Calculated properties

With r2SCAN on HSE06 geometries, we obtain for the Ca$_\text{Hf}$-N$_\text{O}$ complex in monoclinic HfO$_2$ (P2$_1$/c) (charge 0, spin 1/2, on the O site with 3 Hf at a mean 2.08 Å, about C1 symmetry, nucleus: Ca with 6 O at 2.18 to 2.38 Å and 1 N at 2.43 Å, part of the defect, 2.43 Å from the atom with the most spin) a C$_Q$(⁴³Ca) of -3.91 MHz and a Voronoi atomic spin population ρ of 0.027 electrons. Calculations on C on O's site next to Ca on Al's site in α-Al2O3 (R-3c) (charge 0, spin 1/2, about C1 symmetry, nucleus: Ca with 5 O at 2.10 to 2.48 Å and 1 C at 2.31 Å, part of the defect, 2.31 Å from the atom with the most spin) with DD-PBE0 on HSE06 geometries (remark: this charge is never the stable one) yield a C$_Q$(⁴³Ca) of -5.37 MHz and a Voronoi atomic spin population ρ of 0.006 electrons. Calculations on the Ca$_\text{Ga}$-Zn$_\text{Ga}$ complex in monoclinic Ga$_2$O$_3$ (charge -1, spin 1/2, on the Ga site with 4 O at a mean 1.84 Å and the Ga site with 6 O at a mean 2.00 Å, about C1 symmetry, nucleus: Ca with 6 O at 2.18 to 2.32 Å, part of the defect, 2.24 Å from the atom with the most spin) with r2SCAN on HSE06 geometries yield a C$_Q$(⁴³Ca) of 2.91 MHz and a Voronoi atomic spin population ρ of -0.004 electrons.